Calculated properties

CHCHCC adsorbed on Al-terminated Ni2Al3(10-11) / rev-vdW-DF2 / net QTAIM charge on the adsorbate: -3.83 e / work function change upon adsorption at one adsorbate per 1.21 nm²: 0.22 eV / highest harmonic vibrational frequency of the adsorbate: 2962 1/cm
4H-carborundum, beryllium–phosphorus complex (BeSi–PC), global-minimum configuration found for each charge state / HSE (remark: the spin is unsure; not checked against measurements) / minimum principal component of the elastic dipole tensor, charge state +1, Fermi level at the valence band maximum (positive for expansion): -1.2 eV / middle of the three eigenvalues of the elastic dipole P, charge state q = +1, Fermi level pinned at the VBM, P > 0 for expansion: 13.2 eV / largest principal elastic dipole component, q = +1, Fermi level referenced to and set at the VBM (positive sign for lattice dilation): 16.0 eV
cubic strontium difluoride (Fm-3m), decohesion between adjacent (111) planes, CaF2-type, interlayer spacing 1.67 Å at the cut, F termination on both faces / r²SCAN / cleavage stress σ at an opening of 1.05 Å (unrelaxed): 4.10 GPa / cleavage stress σ at an opening of 1.4 Å (unrelaxed): 2.43 GPa / cleavage stress σ at an opening of 1.9 Å (unrelaxed): 1.11 GPa / cleavage stress σ at an opening of 2.6 Å (unrelaxed): 0.35 GPa / cleavage stress σ at an opening of 3.6 Å (unrelaxed): 0.01 GPa
wurtzite AlN (P63mc), Y on Al's site next to a vacancy of N, charge -2, spin 1/2, about Cs symmetry, nucleus: N with 4 Al at 1.84 to 1.97 Å, 3.73 Å from the atom with the most spin, mean of 2 alike / HSE / p-orbital spin population in the atom's PAW sphere: 0.004 electrons
amorphous InGaZnO4 with 6.9 OH per nm², band of the rock of CH3 bonded to Si (mixed with the antisymmetric Si-C stretch of CH3 bonded to Si; the 3rd highest in wavenumber of 3 such; one mode per cell) at the reacting site before the step O-H* + O-SiMe2(NMe2)* → (O)2SiMe2* + HNMe2 (earlier: SiMe2(NMe2)2 binds at O-H and loses NMe2 as HNMe2), 1.2 nm² cell / r2SCAN+rVV10 (remark: one small patch, and a learned potential made the glass) / relative weight of the specified vibration in the band: 54 %
amorphous Al2O3 surface with OH at an areal density of 7.2 nm⁻², C atom (bonded to 3 H and C; one of 6 alike) of intact adsorbed 2,2,6,6-tetramethyl-3,5-heptanedione (enol), adsorption density 0.45 nm⁻² / r2SCAN on r2SCAN+rVV10 geometries (remark: one small patch, and a learned potential made the glass; the surface is metastable, as it has a lower form) / ground-state Bader charge of C: -0.04 e / Bader charge of C with the core hole (hole charge included): -1.11 e / extra electrons in the adsorbate's Bader volumes with the core hole relative to the ground state (overestimate of charge transfer): 0.06 / range of initial-state C 1s core-level shifts among like atoms (max − min): 0.54 eV
antipolar orthorhombic (Pbca) Hf0.5Zr0.5O2 with Gd on 12.5% of the cation sites and compensating vacancies on 3.12% of the O sites, clamped to the polar phase's (111) plane at +2% biaxial strain, in its own lowest orientation, one quasi-random Hf14Zr14Gd4O62 cell / LDA (remark: not checked against measurements) / minimum pseudocubic lattice parameter: 5.072 Å / length of the middle pseudocubic axis: 5.124 Å / maximum pseudocubic lattice parameter: 5.227 Å
single Al atom adsorbed on Ta(100) / GGA-PBEsol (remark: the same calculation in r2SCAN+rVV10 missed its lab check on barriers) / lowest-barrier direction's hop activation energy: 1.352 eV / activation energy for adatom exchange with a surface atom: 1.772 eV
gas-phase formation of SiH2(OH)2 and HCl from SiH2ClOH and H2O by protonolysis / transition-state theory with Eckart tunneling on ωB97M-V//ωB97X-D3(BJ) (remark: this method missed its lab check on rates) / log10(k∞/cm³ molecule⁻¹ s⁻¹) at 100 °C: -23.4 / log10(k∞/cm³ molecule⁻¹ s⁻¹) at 200 °C: -21.4 / log10(k∞/cm³ molecule⁻¹ s⁻¹) at 300 °C: -20.1 / log10(k∞/cm³ molecule⁻¹ s⁻¹) at 400 °C: -19.2
a 5-atom Sb cluster on bare Ge(100), with buckled dimers (p(2×2)), lowest form found, unreacted with the surface / rev-vdW-DF2 (remark: the same calculation in r2SCAN+rVV10 missed its lab check; may include a change of the surface itself; the intact adatom is only metastable) / energy released per atom when isolated adatoms aggregate into the cluster (positive if exothermic): 0.31 eV / energy to remove one atom from the cluster as an isolated adatom: -0.12 eV
clean (110) surface of niobium, etch step CHF3(g) → CHF (on 4 Nb) + 2 F (each on 3 Nb) (CHF3 breaking its C-F bond), 1.23 nm² surface cell / r2SCAN+rVV10 / F-C separation at the saddle point (bond broken in the reaction): 1.79 Å / lower bound on the imaginary frequency of the first-order saddle point: 713 1/cm
hexagonal niobium disilicide (P6222), freestanding 0.43 nm (10-11) film, 11-layer slab, Si-terminated on both sides, outermost Si–Si interlayer spacing 0.67 Å before relaxation, transport along [1-210] at 300 K, projected onto atomic spheres / r²SCAN (remark: the relaxation wasn't fully converged; magnetic here, unlike the bulk, perhaps spuriously; functionals differ widely on its moments; very sensitive to the Fermi level) / fraction of the ballistic conductance carried by layer 1 from the top (Si): 3.2 % / fraction of the ballistic conductance carried by layer 2 from the top (Si): 3.4 % / fraction of the ballistic conductance carried by layer 3 from the top (Si): 2.5 % / fraction of the ballistic conductance carried by layer 4 from the top (Si): 3.0 % / fraction of the ballistic conductance carried by layer 5 from the top (Nb): 22.2 % / fraction of the ballistic conductance carried by layer 6 from the top (Nb): 25.0 %
vapor-phase conversion of Ru(CH2CHCHCH2)(CO)2 into RuH(CH2CHCHCH2)(CH3)(CO)2 via CH4 oxidative addition / transition-state theory with Eckart tunneling on ωB97M-V//ωB97X-D3(BJ) (remark: this method missed its lab check on rates; may be far slower at low pressure) / log10(k∞/cm³ molecule⁻¹ s⁻¹) at 100 °C: -21.5 / log10(k∞/cm³ molecule⁻¹ s⁻¹) at 200 °C: -19.7 / log10(k∞/cm³ molecule⁻¹ s⁻¹) at 300 °C: -18.6 / log10(k∞/cm³ molecule⁻¹ s⁻¹) at 400 °C: -17.7
the gas-phase protolysis MoO2(acac)2 + HCOOH → MoO2(HCOO)(acac) + Hacac, Hacac: acetylacetone (enol), acac: acetylacetonate / ωB97X-D3(BJ) / reaction entropy ΔSr (298 K, 1 bar): 27.4 J/(mol K) / reaction zero-point energy change ΔE_ZPE: 0.5 kJ/mol
reaction Ni(Cp)* → Ni(cyclo[CCHCHCHCH])* + H* on Al-terminated NiAl(100) / optB88-vdW//rev-vdW-DF2 (remark: the same calculation in rev-vdW-DF2 missed its lab check) / intrinsic activation energy of the surface step, from the adsorbed reactant: 1.47 eV
cubic AlIr (Pm-3m), yttrium diffusion by exchange with a vacancy, on the Al sublattice, in a pair with one Al vacancy / PBEsol on r2SCAN geometries (remark: not checked against measurements; activation energies built on it missed their lab check) / migration barrier in all three dimensions: 2.24 eV / maximum saddle-point energy of the dopant-moving jumps, with the lowest dopant–vacancy pair as zero: 2.24 eV
a-In–Ga–Zn–O with cation ratio In:Ga:Zn = 1:3:6, O atom (of a hydroxyl; neighbours Zn at 2.01 Å (which has 4 O), Zn at 2.01 Å (4 O), Ga at 2.03 Å (5 O); H at 0.997 Å; 1.0 Å from the defect) at interstitial H (charge +1; as a hydroxyl; nearest metals Zn at 2.3 Å, Zn at 2.4 Å, Ga at 2.5 Å, Zn at 2.6 Å and Ga at 2.7 Å), smeared by 1 eV, energy axis anchored to the peak position measured for ZnO / LAK with a full core hole on r2SCAN geometries (remark: not checked against measurements; a learned potential made the glass) / cross section at the 1st of 2 maxima in the O K-edge NEXAFS spectrum: 0.92 Mb / X-ray absorption cross-section σ at the 2nd of 2 O K-edge peaks: 1.75 Mb
H-containing P_C complex near the SiO2/4H-SiC(11-20) interface, d = 2.1 Å into 4H-SiC from interface 1 / TASK (remark: one site in one model; shallow levels aren't counted; includes a wider rearrangement of the stack) / thermodynamically stable charge state with EF at the 4H-SiC valence band maximum: 2 e / stable charge q for a Fermi energy at the 4H-SiC conduction-band edge: 0.00 e
interstitial O2 molecule in 2:1:3 amorphous In-Ga-Zn oxide (ratio In:Ga:Zn) / r²SCAN (remark: a learned potential made the glass; not checked against measurements, and a related check on crystals missed) / standard deviation of the (0/-2) charge transition level across sites adjacent to voids: 0.21 eV / standard deviation of the (0/-1) charge transition level across sites adjacent to voids: 0.23 eV / standard deviation of the (-1/-2) charge transition level across sites adjacent to voids: 0.28 eV
monoclinic hafnium(IV) oxide (P21/c), silicon–silicon complex (SiHf–SiHf), charge +1, spin 1/2, about C1 symmetry, nucleus: Si with 5 O at 1.70 to 1.89 Å, part of the defect, 1.75 Å from the atom with the most spin / PBEsol on HSE06 geometries / net unpaired spin inside the atomic Voronoi polyhedron: -0.004 electrons
a shorted capacitor of polar (Pca21) Hf0.5Zr0.5O2 (001) between N-ended WN(0001) electrodes, 8 cation planes thick, ordered alloy, NiAs-type WN strained to fit the film, abrupt single-domain model, polarization counted from cubic fluorite / HSE06 band edges on the r2SCAN+rVV10 line-up (remark: this method missed its lab check; the electrode is strained by up to 7.2%; the relaxation didn't fully converge; an electrode reconstructed) / electron injection barrier at the electrode from which the polarization points away: 1.61 eV / p-type Schottky barrier with polarisation pointing towards the interface: 2.25 eV
bare Rh(111), band of the rock of CH3 bonded to Al (mixed with the Al-C stretch of CH3 bonded to Al; 2 modes per cell) at the reacting site after the step AlMe3 → AlMe2* + Me*, 1.0 nm² cell / r2SCAN+rVV10 (remark: the product may have lower forms) / relative weight of the specified vibration in the band: 67 %
monoclinic diarsenic triselenide (C2/m), beryllium substitutional on arsenic (BeAs), Wyckoff letter i, multiplicity 4, bonded to 6 Se, mean bond length 2.68 Å / HSE (remark: this method missed its lab check) / maximum stable charge state, q_max: 1 e / lowest stable charge state: -1 e
thermal ALD of CuAl2 on Al/Cu-terminated θ-CuAl2(101) from [CuI]3, then Al(CH3)3, then H2, doses: 10 Pa for 2 s then 100 Pa for 10 s then 100 Pa for 10 s, with 5 s purges / a mean-field microkinetic model on optB88-vdW//rev-vdW-DF2 (worse than guessing on published processes) (remark: this model missed its lab check; growth may be false or begin too cold, as the functionals may put it too far downhill; growth from the precursor alone may be false; saturation is unsure, as dense layers rebuild the surface; self-limited growth, off the film's composition) / net areal density of Al atoms added per cycle at 100 °C: 0.00 atoms/nm² / net areal density of Cu atoms added per cycle at 100 °C: 7.9 atoms/nm²
monoclinic HfO2(001) sandwiched between Ti3AlC(001) electrodes, Hf atom (bonded to 7 O at 2.02 to 2.32 Å; bonded to the added O; 3.0 Å into the monoclinic HfO2(001) from the electrode's outer plane) at interstitial O (1.9 Å into the monoclinic HfO2(001) from the electrode's outer plane) in a stack / LAK ΔSCF on r2SCAN geometries (remark: atoms' shifts narrowly missed their lab check; one small model of the interface; the stack's own moments are left out; without the defect, a final state screened by an electron from the metal, up to 1 eV under the poorly screened one; a final state screened by an electron from the metal, up to 1 eV under the poorly screened one; the frozen core made Hf's shifts 21% too large in test molecules) / Hf 4f core-level shift relative to the same atom in the defect-free structure: 0.18 eV
elimination of one N(CH3)2 ligand from surface-bound Al(N(CH3)2)2(ethylcyclopentadienyl), leaving Al(N(CH3)2)(ethylcyclopentadienyl)* and N(CH3)2* on the Al-terminated (100) face of RuAl / optB88-vdW//rev-vdW-DF2 (remark: the same calculation in rev-vdW-DF2 missed its lab check; an adsorbate's ring lies on the surface, and has nearly left its metal) / intrinsic activation energy of the surface step, from the adsorbed reactant: 0.88 eV
zinc-blende gallium monoarsenide (F-43m), beryllium–oxygen complex (BeGa–OAs), charge -1, spin 1/2, about Cs symmetry, nucleus: As with 4 Ga at 2.44 to 2.46 Å, 2.46 Å from the atom with the most spin, mean of 2 alike / HSE (remark: this charge is never the stable one) / ⁷⁵As nuclear quadrupole coupling constant: 20.4 MHz / η_EFG: 0.32 / net unpaired spin inside the atomic Voronoi polyhedron: 0.051 electrons / Ns↑ − Ns↓ in the atom's PAW sphere: 0.004 electrons / p-orbital spin population in the atom's PAW sphere: 0.018 electrons / d-projected spin magnetization within the atom's PAW sphere: 0.002 electrons
one gallium atom on free-standing monolayer 1H-MoSe2 with oxygen in place of one selenium of the upper face, transition state for permeation through the layer / r2SCAN+rVV10 / sheet deformation energy: 5.18 eV
α-cristobalite SiO2(101) with a surface NH2 density of 4.9 nm⁻², C atom (in C6H18N3Zr; bonded to 3 H and N; one of 6 alike) of the adsorbed product of the step N-H* + Zr(NMe2)4 → N-Zr(NMe2)3* + HNMe2, adsorption density 0.61 nm⁻² / HSE06 ΔSCF on r2SCAN+rVV10 geometries (remark: its lab check passed, but had no case like this; one of several forms of this termination; the surface is metastable, as it has a lower form; the product may have lower forms) / EB(C 1s) (adsorbate-free surface E_vac = 0, calibrated to one experimental line): 289.76 eV
single Os atom adsorbed on Ni(100) / RPBE (remark: the same calculation in r2SCAN+rVV10 missed its lab check on barriers) / lowest-barrier direction's hop activation energy: 1.104 eV / activation energy for adatom exchange with a surface atom: 0.900 eV
tetragonal SrTiO3 (I4/mcm), Pt on Ti's site, charge +1, spin 1/2, about C1 symmetry, nucleus: Sr with 12 O at 2.64 to 2.86 Å, 3.38 Å from the atom with the most spin / PBEsol on HSE06 geometries (remark: some of the distortion may be the host's own; the isotropic part lacks core polarization) / isotropic hyperfine interaction constant A_iso for ⁸⁷Sr: -0.87 MHz / axial part (A∥ − A_iso)/2 of the ⁸⁷Sr hyperfine interaction: -0.35 MHz
bare Ru(0001), P atom (bonded to 3 Cl, and to Ru of the surface) of intact adsorbed PCl3, coverage 0.99 per nm² / RPBE ΔSCF on r2SCAN+rVV10 geometries (remark: not checked against measurements; at best metastable, as a reacted form is lower) / P 2p3/2 BE shift from P with 3 bonded Cl neighbors in PCl3 vapor (WF of the adsorbate-free surface added): -3.52 eV